{"formula": "La3Al", "sg": "Pmmn", "xc": "r2SCAN meta-GGA", "density [g/cc]": 6.00, "energy above the convex hull of competing phases [meV/atom]": 26, "cohesive energy [eV/atom]": 4.08, "density of states at the Fermi level [per eV per atom]": 1.06, "experimental value": "La3Al (hexagonal, P63/mmc): density 5.971 g/cm³ (X-ray density)"}